- Co1 Nb1 Ta1 (space group Fmmm, No. 69), (110)-oriented surface, 6.4-Å-thick slab: r²SCAN+rVV10 (remark: doubtful: it includes the strain energy of another functional's geometry) surface energy 3.19 J/m²
- Al5 Ga2 In1 P8 (space group Pm, No. 6), neutral P monovacancy (VP) (site 6 of 8), 32-atom supercell: r²SCAN+rVV10 largest spin moment on one atom 0.097 μB
- O1 Pb2 Ti6 (space group P-3m1, No. 164), (10-10)-oriented surface, 10.3-Å-thick slab: LDA (remark: doubtful: it includes the strain energy of another functional's geometry) surface energy 1.61 J/m²
- C1 Te2 Y4 (space group C2/m, No. 12), (001)-oriented surface, 14.6-Å-thick slab: vdW-DF-cx (remark: doubtful: it includes the strain energy of another functional's geometry) surface energy 0.73 J/m²
- CaF2-type platinum dialuminide, In-for-Pt substitution (InPt), site fraction 1/16: PBEsol (remark: doubtful) substitution energy 2.92 eV
- Mo4 Ni1 Ta5 (space group P4/mmm, No. 123): vdW-DF-cx (remark: doubtful: it includes the strain energy of another functional's geometry) formation energy -0.17 eV per atom
- Al1 Au2 In1 Pd2 Ti2 (space group P-4m2, No. 115), neutral Al monovacancy (VAl), 32-atom supercell: HISS (remark: doubtful: the average over energy may be far from the value at the Fermi level itself, and can even change the other way) density of states within about 0.4 eV of the Fermi level 0.421 states/eV per atom
- Pt1 S4 Se3 Y8 (space group R-3m, No. 166), neutral H interstitial defect (H(i)), 32 atoms per supercell, pure elements as reference: HSE06 (remark: doubtful: it includes the strain energy of another functional's geometry) formation energy -0.30 eV